DFT results

Task: estimate the transition-state theory on rev-vdW-DF2//r2SCAN+rVV10 result for the reaction Mg-O-H* + AlMe3 → Mg-O-AlMe2* + CH4 (next cycle's ligand exchange; following O-H* + MgCp2 → O-Mg(C5H5)* + CpH and then O-Mg(C5H5)* + H2O → O-Mg(OH)* + CpH; the grafted Mg is bonded to two O and one OH of the surface) on (101) face of α-cristobalite (SiO<sub>2</sub>) bearing 4.9 single silanols (≡Si–OH) per square nanometre (1.63 nm² supercell) (remark: r2SCAN+rVV10 missed its lab check on barriers; other bonds change too; the reference surface relaxed to a lower form; the starting fragment isn't quite the equation's; the surface rearranged as it relaxed).
Answer: log10 k for the surface reaction of the adsorbed reactant (k in s⁻¹, 100 °C) -0.6, log10 k for the surface reaction of the adsorbed reactant (k in s⁻¹, 200 °C) 2.2, log10 k for the surface reaction of the adsorbed reactant (k in s⁻¹, 300 °C) 4.1 and log10 k for the surface reaction of the adsorbed reactant (k in s⁻¹, 400 °C) 5.4

Q: What does transition-state theory on r2SCAN+rVV10 give for the reaction B-O + H2 → B-H + H-O of one molecule with one B-O bond in borosilicate glass (BSG) with 4 B atoms per 15 Si atoms (Si<sub>30</sub>B<sub>8</sub>O<sub>72</sub> cell) (site selected for a low-lying product state, B–O distance 1.38 Å, first shell of 3 O for the attacked B and 2 B for the leaving O, B–O–B = 130°) (remark: not checked against measurements; the glass is a bond-switching model; no tunnelling or back reaction)?
A: The log10(A/s⁻¹) at 25 °C (ZPE term included in A) is 8.6, the log10 of the first-order rate constant in s⁻¹ at 400 °C for a molecule adjacent to the bond is -6.2, the common logarithm of the rate per bond in s⁻¹ at sorption equilibrium with 1 bar of gas at 400 °C is -8.1, the log10(A/s⁻¹) at 400 °C (ZPE term included in A) is 8.6, the log10 of the first-order rate constant in s⁻¹ at 900 °C for a molecule adjacent to the bond is -0.1 and the common logarithm of the rate per bond in s⁻¹ at sorption equilibrium with 1 bar of gas at 900 °C is -1.9.